Calculated properties

Compound & Space group & System & Functional & Remark & Result \\
\hline
wurtzite GaN & P63mc & Nb on Ga's site, charge +1, spin 1/2, about C1 symmetry & HSE06 & - & total spin population on the Ga atoms 0.09 electrons; total spin population on the N atoms 0.16 electrons; total spin population on the Nb atoms 0.75 electrons \\
gaseous GaC9H23N2 in the saturated vapor over solid Ga2(tBu)4(CH5N2)2 (CH5N2 has SMILES C[N-]N) & - & ordered model of a disordered molecular solid, space group P21/c, 2 formula units in the primitive cell, assumed isostructural with the aluminum analog & r2SCAN+rVV10//rev-vdW-DF2 & the same calculation in rev-vdW-DF2 missed its lab check on differences between like compounds; melting and decomposition are ignored & mole fraction at T(P$_{vap}$ = 1 Torr) 0.0038 \\
thermal ALD of ZrAl3 on Al-terminated D023-ZrAl3(110) from ZrBr4, then AlH3(N(CH3)3) & - & doses: 10 Pa for 2 s then 100 Pa for 10 s, with 5 s purges & a mean-field microkinetic model on r2SCAN+rVV10//rev-vdW-DF2 (worse than guessing on published processes) & this model missed its lab check; some by-products' volatility is assumed; the cycles deposit an excess of the co-reactant's metal, off the film's composition; the amount may depend on the film's assumed reach; the co-reactant alone keeps depositing its own metal & net Al atom uptake per ALD cycle at 400 °C 1.1e+07 atoms/nm²; net Zr atom uptake per ALD cycle at 400 °C 6.5 atoms/nm² \\
solid Y(C12H22NO2)3 (C12H22NO2 has SMILES CCC(C=C([O-])C(C)(C)C)=NCCOC) & - & molecular solid, P21/c, 4 f.u. per primitive cell, assumed isostructural with the erbium analogue & rev-vdW-DF2 & - & mean Y–O bond distance 2.285 Å; mean Y–N bond distance 2.491 Å; minimum intermolecular O–H distance 2.37 Å; shortest H···H contact between neighboring molecules 2.15 Å; minimum intermolecular C–H distance 2.74 Å \\
IrSi & Pnma & Cr on Si's site & r²SCAN & not checked against measurements & Cr impurity formation energy, referenced to bulk Cr and bulk Si 2.41 eV \\
GaN with dual cation substitution by Li (4.17%) and Ti (8.33%) in the layered-hexagonal (h-BN-type) phase, layers held planar & - & stress-free, Ga$_{42}$Ti$_{4}$Li$_{2}$N$_{48}$ SQS supercell, one configuration & LDA & not checked against measurements & ΔE vs. wurtzite (B4) 364.3 meV per formula unit \\
α-cristobalite SiO2(101) with 4.9 single silanols per nm² & - & reaction O-H* + CrCp2 → O-Cr(C5H5)* + CpH (first ligand exchange), 1.63 nm² cell & r2SCAN+rVV10 & this method missed its lab check on barriers; a spin crossing wasn't calculated & barrier height referenced to the adsorbed state 1.06 eV; transition-state energy relative to the separated reactants 0.31 eV; E$_{a}$,rev (from adsorbed products) 0.85 eV \\
substrate-free HfO$_{2}$ film with a thickness of 10 cation layers, cut parallel to the (111) plane of the polar Pca21 crystal & - & P$_{s}$ along c, 1 × (F⁻ adsorbed on the + face, F replacing O on the − face) per cell of area 45 Å² & one-shot HSE06 on r2SCAN+rVV10 orbitals and geometries & not checked against measurements; the k-mesh can miss a band edge & ionization potential E$_{vac}$ − E$_{VBM}$ at the positively polarized surface 8.37 eV; E$_{vac}$ − E$_{VBM}$ at the negative polar surface 7.39 eV; E$_{ea}$ (positively polarised face) 2.77 eV; depth of the conduction band minimum below the vacuum level of the negative polar face 1.79 eV; calculated E$_{g}$ (counting any surface states) 5.60 eV \\